Simulation summary

| Formula | Space group | Case | Theory | Remark | Result |
|---|---|---|---|---|---|
| Fe2CoNi | P4/mmm | (001) in-plane biaxial strain of +0.5% | DFT (PBEsol) | - | electronic density of states near the Fermi level (within about 0.2 eV) 1.228 states/eV per atom; spin polarization P close to the Fermi level -73.43 %; maximum atom-resolved spin moment 2.799 Bohr magnetons |
| CoFeNi2 | P4mm | uniaxially strained by +2% along [001] | EAM (force field) | - | atomic volume 11.2 Å³/atom |
| MgZn2O3 | P3m1 | - | DFT (PBEsol) | - | softest optical mode frequency at q = 0 (negative if unstable) 82.94 cm⁻¹ |
| TiPtSi | Pnma | (010) in-plane biaxial strain of -2% | PET-MAD-S 1.6 (machine-learned potential) | without LO-TO splitting | highest-frequency Γ mode without LO–TO splitting 457 cm⁻¹ |
| HgMnTe2 | P-4m2 | (001)-plane biaxial strain: +1.5%, cell clamped out of plane | DFT (PBE) | - | total magnetic moment per atom 0.00 Bohr magnetons per atom |
| TiWCS | P-6m2 | keeping the TiWNS lattice | DFT (PBEsol) | - | electronic density of states near the Fermi level (within about 0.2 eV) 0.419 states/eV per atom |
| ordered Cd0.4Zn0.6O | Imm2 | - | DFT (r2SCAN) | - | atomic volume 13.5 Å³/atom |
| Ti2Si3C5 | P3m1 | at 10 gigapascals | hybrid DFT (HSE06) | - | computed lowest direct bandgap 2.035 eV |